Calculated properties

r2SCAN-L predicts that Sr2Ca2P2S (space group I4/mmm, tetragonal) has a hole effective mass mh* harmonically averaged over directions of 0.565 m0.
r²SCAN gives BaSrTiSe4 (barium strontium titanium selenide) (space group P21/m, monoclinic) (remark: doubtful) a hole effective mass mh* harmonically averaged over directions of 0.842 m0.
r2SCAN+D3(BJ) gives MoSeTe (space group Pm, monoclinic) a hole effective mass mh* harmonically averaged over directions of 1.234 m0.
r²SCAN predicts that Mg2Zn2Se3Te (space group Cm) (remark: doubtful) has a hole effective mass mh* harmonically averaged over directions of 0.334 m0.
r²SCAN gives RaSrSTe (space group R3m, rhombohedral) a hole effective mass mh* harmonically averaged over directions of 0.533 m0.
PBEsol predicts that InAlS3 (indium aluminum sulfide) (space group R3c, rhombohedral) has a hole effective mass mh* harmonically averaged over directions of 0.654 m0, a G_VRH of 39.39 GPa, an isotropic Young's modulus in the Voigt–Reuss–Hill (VRH) scheme of 102.9 GPa, a C11 of 154.0 GPa and a C12 of 72.58 GPa.
LDA predicts that LiCu2VSe2S2 (space group P2, monoclinic) (remark: doubtful) has a hole effective mass mh* harmonically averaged over directions of 0.629 m0.
PBEsol+D3 predicts that Ba2SrIn4O9 (barium strontium indium oxide) (space group R32, rhombohedral) has a hole effective mass mh* harmonically averaged over directions of 1.855 m0.
r²SCAN gives SrMgNI (space group P-3m1) (remark: doubtful) a hole effective mass mh* harmonically averaged over directions of 3.556 m0.
TASK gives In2SbAsS6 (space group Pmn21, orthorhombic) a hole effective mass mh* harmonically averaged over directions of 1.009 m0.
r²SCAN gives HgMn3Se3Te (space group P3m1, trigonal) (remark: not the ground state) a hole effective mass mh* harmonically averaged over directions of 0.200 m0 and a highest spin magnetic moment among all atomic sites of 4.568 Bohr magnetons.
optB88-vdW gives Ba2SrSiO5 (space group I4/mcm, tetragonal) (remark: doubtful) a hole effective mass mh* harmonically averaged over directions of 1.191 m0.
r²SCAN gives LiSrAs (lithium strontium arsenide) (space group P4/nmm, tetragonal) (remark: doubtful) a hole effective mass mh* harmonically averaged over directions of 0.338 m0.
r²SCAN gives Cd2MgZn3Te6 (cadmium magnesium zinc telluride) (space group P1, triclinic) a hole effective mass mh* harmonically averaged over directions of 0.258 m0, a maximum phonon frequency at Γ (simulation cell) of 261.1 cm^-1 and an energy relative to the composition-weighted average of CdZn2Te3 and CdMg2Te3 in their Cc forms of 5.831 meV per atom.
r2SCAN+D3(BJ)-ATM predicts that Lu2Sc2N2O3 (space group Cm, monoclinic) (remark: doubtful) has a hole effective mass mh* harmonically averaged over directions of 2.790 m0.
WC predicts that magnesite (MgCO3) (space group R-3c, rhombohedral) ((0001) in-plane biaxial strain of -1.5%) has a hole effective mass mh* harmonically averaged over directions of 2.815 m0, a strain energy per atom of 3.781 meV per atom and an average in-plane normal stress (+ tensile, − compressive) of -4.389 GPa.
r2SCAN+D4 predicts that K3Cu2AgC6 (potassium copper silver carbide) (space group C2/m, monoclinic) has a hole effective mass mh* harmonically averaged over directions of 1.107 m0 and a maximum phonon frequency at Γ (simulation cell) of 2003 cm^-1.
revTPSS gives HfGeO4 (space group I-4m2, tetragonal) a hole effective mass mh* harmonically averaged over directions of 3.381 m0.
r2SCAN+D3(BJ) gives Mg3ZnSn2O8 (magnesium zinc tin oxide) (space group R-3m, rhombohedral) (remark: doubtful) a hole effective mass mh* harmonically averaged over directions of 1.918 m0.
r²SCAN gives Cs2LuAgBr6 (cesium lutetium silver bromide) (space group Fm-3m, cubic) a hole effective mass mh* harmonically averaged over directions of 0.698 m0.
mTASK gives CaMg2NAs (space group P4/mmm, tetragonal) a hole effective mass mh* harmonically averaged over directions of 0.282 m0 and a median of the energy distribution of optical transitions of 5.512 eV.
r²SCAN gives Cd2Be2SeTe3 (space group P3m1, trigonal) a hole effective mass mh* harmonically averaged over directions of 0.340 m0.
BEEF-vdW gives K2CaSnS4 (potassium calcium tin sulfide) (space group P2/m, monoclinic) a hole effective mass mh* harmonically averaged over directions of 0.648 m0, a G_VRH of 23.80 GPa, an isotropic Young's modulus in the Voigt–Reuss–Hill (VRH) scheme of 58.84 GPa, a Voigt-Reuss-Hill Poisson ratio ν_VRH of 0.236 and a longitudinal wave velocity of the polycrystalline aggregate of 4.881 km s⁻¹.
PBEsol gives SrMn2Cl6 (strontium manganese chloride) (space group P-31m, trigonal) a hole effective mass mh* harmonically averaged over directions of 2.037 m0, a G_VRH of 13.28 GPa, an isotropic Young's modulus in the Voigt–Reuss–Hill (VRH) scheme of 35.55 GPa, a C11 of 60.19 GPa, a C12 of 31.95 GPa and a C13 of 27.59 GPa.